Computed values

We ran LAK on r2SCAN geometries on a Zn atom (bonded to 4 O; 3.28 Å from the defect) at interstitial H (charge -1; as H on metal; nearest metals Zn at 1.7 Å, Zn at 1.8 Å, Zn at 2.7 Å, Zn at 3.0 Å and Zn at 3.3 Å) in amorphous gallium zinc oxide with an atomic Ga:Zn ratio of 1:2 (remark: such values missed their lab check; a learned potential made the glass; usually not the lowest form at this charge; includes a lasting rearrangement of the glass) and found that its quadrupole coupling C_Q of ⁶⁷Zn is 13.4 MHz.
We ran LAK on r2SCAN geometries on a Zn atom (neighbours O at 1.92, 1.98 and 2.00 Å; H at 1.60 Å; nearest metal Zn at 2.69 Å; 1.6 Å from the defect) at an O vacancy holding one H (charge -1; as H on metal; the missing O was bonded to 1 In and 3 Zn; nearest metals Zn at 1.9 Å, Zn at 2.1 Å, In at 2.3 Å, Zn at 2.4 Å and Zn at 2.8 Å) in amorphous indium zinc oxide with an atomic In:Zn ratio of 1:2 (remark: such values missed their lab check; a learned potential made the glass; it may ionize in a larger cell; metals trap two of the electrons, and in HSE06 such forms are almost never as stable as charge +1) and found that its quadrupole coupling C_Q of ⁶⁷Zn is 18.1 MHz and its field-gradient asymmetry η is 0.64.